Calculated properties

| Formula | Symmetry | Case | Functional | Result | expt. |
|---|---|---|---|---|---|
| antiperovskite lithium oxide bromide | No. 221 | - | a fit to the RPA's screening (on r2SCAN's bands) | screening parameter 1.26 Å⁻¹ | - |
| L12 Cu$_{3}$Al | - | - | r2SCAN, from the Fermi surface | average plasma frequency 9.27 eV | - |
| lanthanum orthoantimonate | No. 60 | temperature: 300 | hybrid DFT (HSE06) | BTE-predicted c-direction phonon thermal conductivity κ$_{ph}$ at room temperature in HSE06 4.25 W m-1 K-1 | - |
| NbGe2 | P6222 | - | DFT (r2SCAN) | electrical resistivity of a square nanowire 8 nm wide at room temperature (r2SCAN, with any SOC correction) 58.2 μΩ-cm; Drude relaxation time at room temperature 7.18 fs; phonon-limited resistivity at 77 K from the Ziman formula (r2SCAN, including any spin-orbit correction) 7.36 μΩ-cm; r2SCAN plasma frequency 3.45 eV; (1/ρ)(dρ/dT) of the phonon-limited resistivity at room temperature in r2SCAN with any SOC correction 0.372 % per K; maximum-to-minimum directional resistivity ratio from r2SCAN with any spin-orbit coupling correction 1.37 | - |
| ordered BeTe$_{0.6}$Se$_{0.4}$ | No. 5 | temperature: 600, bands: hse06, carriers: holes, doping: 19 | derived from AMSET without the carriers' screening of phonons (r2SCAN's bands fitted to HSE06's, with spin-orbit coupling), and from the phonons' Boltzmann equation (r2SCAN+rVV10) | dimensionless figure of merit at 600 K, optimized over hole concentration, with the phonon thermal conductivity scaled from 300 K 0.057 | - |
| Mg$_{6}$SeS$_{5}$ | No. 12 | - | Boltzmann equation in r2SCAN | ratio of largest to smallest principal lattice thermal conductivity at room temperature from the phonon Boltzmann equation at the r²SCAN level 1.10; smallest eigenvalue of the κ$_{L}$ tensor at room temperature (r2SCAN-BTE) 6.06 W m-1 K-1; mean relative phonon linewidth at room temperature (BTE, r2SCAN) 1.74 %; average lattice thermal conductivity at room temperature from the Boltzmann transport equation with r2SCAN 6.27 W m-1 K-1; average lattice thermal conductivity at room temperature for a grain size of 20 nm (r2SCAN) 2.83 W m-1 K-1 | - |
| Pr$_{2}$PdGa$_{7}$ | No. 115 | - | DFT (r2SCAN) | Fermi velocity 5.63 10⁵ m/s; plasma frequency for light polarized along a 3.98 eV; b-axis plasma energy ħω_p 3.98 eV; plasma frequency along the c axis 2.85 eV | - |
| minium (lead tetroxide) | - | - | r2SCANh | electronic dielectric constant 4.94; lowest optical phonon frequency at Γ 35 cm⁻¹; top of the phonon spectrum at Γ with the LO–TO correction applied 575 cm⁻¹ | - |
| Sr3SiO5 | P63mc | - | DFT (r2SCAN) | K$_{0}$ 90 GPa | - |
| Ca$_{3}$Au$_{2}$Bi$_{2}$ | No. 65 | (041) surface plane | DFT-PBEsol | surface energy 0.73 J/m^2 | - |
| Pd4SnSb3 | Imm2 | - | r2SCAN with the coupling to phonons | electronic specific heat coefficient γ calculated with r2SCAN 9.94 mJ/(mol K²) | - |
| beta-Ge3N4 | P63/m | - | DFT (r2SCAN) | phononic thermal conductivity κ$_{ph}$ parallel to the crystallographic a axis at room temperature from the BTE at the r2SCAN level 38.96 W m-1 K-1; lattice contribution to the thermal conductivity along b at room temperature (Boltzmann transport, r2SCAN meta-GGA) 38.96 W m-1 K-1; lattice thermal conductivity along the c axis at room temperature (BTE, r2SCAN) 104.31 W m-1 K-1; cutoff MFP giving half of the total lattice thermal conductivity at room temperature by the BTE with the r2SCAN meta-GGA 92.0 nm; average lattice thermal conductivity κ$_{L}$ at room temperature without isotope scattering (Boltzmann transport equation, r2SCAN) 70.32 W m-1 K-1; four-phonon contribution to the total scattering rate of heat-carrying phonons at room temperature (BTE, r2SCAN) 6.0 % | - |
| AgMg$_{2}$F$_{5}$ | No. 63 | - | DFT (r2SCAN) | density 4.22 g/cc; formation energy with respect to competing phases 51 meV per atom; atomization energy per atom 4.46 eV per atom | - |
| ordered Mg$_{0.25}$Cd$_{0.75}$Te | No. 121 | - | DFT (r2SCAN) | calculated energy gap 1.63 eV | - |
| double perovskite WMnCa2O6 | - | - | r2SCAN+U | K$_{0}$ 145 GPa | - |
| Ag$_{2}$BeSnS$_{4}$ | No. 82 | temperature: 300, grain: 20 | DFT (r2SCAN) | maximum directional lattice thermal conductivity at room temperature from the Boltzmann transport equation with r2SCAN 1.06 W m-1 K-1; average lattice thermal conductivity κ$_{L}$ at room temperature without isotope scattering (Boltzmann transport equation, r2SCAN) 0.97 W m-1 K-1; four-phonon contribution to the total scattering rate of heat-carrying phonons at room temperature (BTE, r2SCAN) 31.9 %; cutoff MFP giving half of the total lattice thermal conductivity at room temperature by the BTE with the r2SCAN meta-GGA 15.5 nm; phononic thermal conductivity κ$_{ph}$ parallel to the crystallographic a axis at room temperature from the BTE at the r2SCAN level 1.06 W m-1 K-1; lattice contribution to the thermal conductivity along b at room temperature (Boltzmann transport, r2SCAN meta-GGA) 1.06 W m-1 K-1 | - |
| CuGePS | R3m | - | HSE06+D3 | calculated E$_{g}$ (direct) 0.90 eV; density 4.55 g/cc; formation energy with respect to competing phases -14 meV per atom | - |
| aluminum trichloride | No. 12 | (11-1) surface plane | r2SCAN+rVV10 | surface energy 0.09 J/m^2 | - |
| YAgIn$_{2}$ | No. 123 | - | DFT (r2SCAN) | atomic volume 23.1 Å^3/atom | - |
| ordered Mg$_{0.25}$Cd$_{0.5}$Zn$_{0.25}$Se | No. 82 | - | AMSET without the carriers' screening of phonons (r2SCAN's bands fitted to HSE06's, with spin-orbit coupling) | POP share of the total electron scattering rate at 600 K (pure crystal) 96 %; best-to-worst-axis S²σ ratio at 600 K from AMSET, at the electron concentration that maximizes the best-axis S²σ 1.0; maximum n-type power factor along the best axis at 600 K (AMSET) 3.7 μW/(cm K²); electrical conductivity at an electron concentration of 10¹⁹ cm⁻³ and 600 K (AMSET) 130 S/cm; electron mobility at n = 10¹⁹ cm⁻³ and 600 K (AMSET) 81 cm² V⁻¹ s⁻¹ | - |
| Y$_{3}$Al$_{5}$O$_{12}$ garnet | - | - | DFT (r2SCAN) | electronic dielectric constant 3.40; lowest optical phonon frequency at Γ 120 cm⁻¹; top of the phonon spectrum at Γ with the LO–TO correction applied 867 cm⁻¹; mean polar phonon frequency 261 cm⁻¹ | electronic permittivity 3.5 (garnet) |
| YAuO$_{2}$ | No. 194 | (10-10) surface plane | DFT (r2SCAN) | E$_{vac}$ − E$_{VBM}$ 5.60 eV | - |
| Y$_{2}$ZrO$_{5}$ | No. 15 | - | r2SCAN+rVV10 | K$_{0}$ 156 GPa | - |
| BaIn$_{2}$I$_{6}$ | No. 146 | - | a photodiode's simulation (drift-diffusion, with HSE06's gap and AMSET on r2SCAN's bands) | photodetector bandwidth 0.12 GHz; efficiency-bandwidth product 0.02 GHz; photodiode saturation current density 19.7 A/cm²; quantum efficiency η at λ = 355 nm 13 % | - |